DFT results

organosilicate glass (SiCOH) with two methyl groups to three Si (modelled as Si27C18O45H54), reaction Si-CH3 + H2O → Si-OH + CH4 of one molecule with one Si-CH3 bond, at one 1.84 Å bond picked as typical, with the attacked Si bonded to 3 O and 1 C, and the leaving C to 3 H and 1 Si at angles of 109°, 110° and 113° to the bond by rev-vdW-DF2 on r²SCAN+rVV10 geometries (remark: not checked against measurements; the glass is a bond-switching model) => energy of the pre-reaction complex relative to the gas-phase molecule and the bare glass -0.30 eV
gaseous GeMeI3, name: triiodo(methyl)germane by ωB97M-V without VV10//ωB97X-D3(BJ) => net dipole moment 1.85 D
gas-phase dissociation RuMeF3⁺ (rearranged) → RuMeF2 + F⁺ by ωB97M-V//ωB97X-D3(BJ) (remark: not checked against measurements; a ground state's spin is unsure; spin-contaminated; lacks the spin-orbit correction) => ΔE_diss(0 K) 10.95 eV
P42/nmc tetragonal HfO2, Gd on 6.25% of cation sites, compensating O vacancies on 1.56% of O sites, εxx = εyy = +3% referred to the polar phase's (111) plane, this phase's own lowest-energy orientation, one SQS realization, Hf30Gd2O63 by DFT-LDA (remark: the same calculation in r2SCAN+rVV10 missed its lab check; the tetragonal cell is distorted, and is tetragonal only on average) => ⟨ε^S⟩, static relative permittivity 26.5, static εzz at fixed strain, z along the film normal and the fourfold axis at about 55° to z 22.2, minimum principal static dielectric constant (clamped, constant strain) 20.0, middle principal static relative permittivity at fixed strain 26.4, highest principal component of the static clamped-strain permittivity 33.0
the gas-phase dissociative electron attachment e⁻ + TiCpF2 → TiCpF⁻ + F by PBE0-D3(BJ)//ωB97X-D3(BJ) (remark: not checked against measurements; a ground state's spin is unsure) => thermochemical threshold at 0 K 5.52 eV
low-density non-crystalline InGaZnO4 (mass density 5.53 g/cm³), In atom (bonded to 5 O; 3.07 Å from the defect) at an O vacancy holding one H (charge -1; as H on metal; the missing O was bonded to 3 In and 1 Ga; nearest metals Ga at 2.0 Å, In at 2.2 Å, In at 2.3 Å, In at 2.7 Å and In at 3.0 Å) by DFT (r2SCAN) (remark: such values missed their lab check, which had only other elements; a learned potential made the glass; metals trap two of the electrons, and in HSE06 such forms are almost never as stable as charge +1) => ¹¹⁵In nuclear quadrupole coupling constant (C_Q) -294 MHz, EFG asymmetry parameter η 0.89
bare Ru(0001), reaction Ru(tmm)(CO)3 → Ru(tmm)(CO)2* + CO* (Ru(tmm)(CO)3 = tricarbonyl(trimethylenemethane)ruthenium) at a full inhibitor layer of bis(dimethylamino)dimethylsilane (bound by SiMe2(NMe2)2 → SiC6H17N2* + ½ H2; 1.9 per nm²), 1.57 nm² cell by r²SCAN+rVV10 (remark: not checked against measurements; the inhibitors move aside, over an unknown barrier; the top may be a constrained point on the way into the layer) => apparent activation energy relative to the separated reactants 0.68 eV, transition-state energy difference between the inhibited and uninhibited surfaces (inhibited − uninhibited, each at its best site) 4.62 eV
4H-SiC, fluorine interstitial neighboring the fluorine interstitial, 4H polytype, charge -1, spin 1/2, about Cs symmetry, nucleus: Si with 4 C at 1.85 to 1.89 Å, 4.41 Å from the atom with the most spin by hybrid DFT (HSE06) (remark: this charge is never the stable one; the isotropic part lacks core polarization) => isotropic part of the ²⁹Si hyperfine tensor -7.93 MHz, axial spin-dipolar term b of the ²⁹Si A-tensor (A∥ = a_iso + 2b) -1.13 MHz
monoclinic ZrO2, hydrogen interstitial neighboring the hydrogen interstitial, charge -1, spin 1/2, about C1 symmetry, nucleus: Zr with 7 O at 2.05 to 2.28 Å, 5.72 Å from the atom with the most spin by r²SCAN on HSE06 geometries (remark: not checked against measurements; this charge is never the stable one) => CQ(⁹¹Zr) -23.6 MHz
Ta(NH3)Br3* → TaBr3* + NH3* on TaN(10-11) (ε phase, N-term.) by r²SCAN+rVV10//rev-vdW-DF2 (remark: this method puts whole depositions too far uphill) => energy of reaction with all species adsorbed separately -0.48 eV
the aqueous cleavage of the Si-O bond of SiF3-OGe(OH)3 (a cluster model of SiGe's oxide) by water (helped by H3PO4), 3 further explicit waters, etchant at 1 mol/L, associative path by LC-ωPBE-D3(BJ)/SMD//B3LYP-D4 (remark: this method missed its lab check; the change with temperature is unreliable) => log10 of the reaction rate per bond in 1/s from the Eyring equation at 80 °C with 1 M etchant 5.0, log10 of the reaction rate per bond in 1/s from the Eyring equation at 160 °C with 1 M etchant 4.2
surface dissociation step C2H6(ad) → 2 CH3(ad) on iridium(111) by harmonic transition-state theory on RPBE//rev-vdW-DF2 (remark: only an estimate, as no saddle converged) => 300 °C reverse rate constant per site at unit coverages, log10(k/s⁻¹) -6.0, log₁₀ of the surface reaction probability per collision from the gas phase at 300 °C -24.6
HF on GaN(0001) where there are three Cl to every four outermost Ga atoms, intact molecule, surface coverage 0.95 nm^-2 by RPBE-D3//r²SCAN+rVV10 (remark: not checked against measurements; distant slab atoms move, so it may depend on the cell's size; the slab has an unscreened polarization field) => E_slab+ads − E_slab − E_ads,free -0.15 eV
one Sn atom on a free-standing pristine ZrS2 monolayer with the octahedral 1T structure, as-landed position, N_sheet = 48 with PBC by HSE06+rVV10 on r²SCAN+rVV10 geometries (remark: the spin state depends on the k-mesh) => absolute HOMO level on the vacuum scale, atom side -4.87 eV, absolute LUMO level on the vacuum scale, atom side -4.59 eV
SiF/Pt(111), in-plane cell area 1.29 nm² by rev-vdW-DF2 (remark: the surface itself rearranges; at best metastable in rev-vdW-DF2; may be far too high, as forms that rebuild the surface were set aside) => φ (coverage 9.3 nm⁻²) 6.19 eV, mean net charge per adsorbate from Bader analysis, coverage 9.3 per nm² 1.26 e, φ (coverage 10.1 nm⁻²) 5.96 eV, mean net charge per adsorbate from Bader analysis, coverage 10.1 per nm² 1.17 e
amorphous Al2O3 on an amorphous InGaZn4O7 substrate, O atom (bonded to 1 H at 0.96 Å, 1 Al at 1.90 Å and 1 In at 2.26 Å; bonded to the added H; 1.2 Å into the amorphous Al2O3 from the interface) at an O vacancy with added 2 H (charge +2; 0.1 Å into the amorphous Al2O3 from the interface) in a stack by PBEsol ΔSCF on HSE06 geometries (remark: atoms' shifts narrowly missed their lab check; one small model of the interface; includes a wider rearrangement of the stack; atoms move off their sites) => O 1s core-level shift (CLS) referenced to the same atom in the defect-free cell 1.67 eV, initial-state contribution to the O 1s core-level shift relative to the same atom without the defect 1.43 eV, final-state contribution to the O 1s core-level shift relative to the same atom without the defect 0.24 eV